First-principles data

Q: What does DFT-HSE06 give for Be4CsAs2P in C2/m?
A: The mean Cs-site bond distance (CN = 18) is 3.764 Å.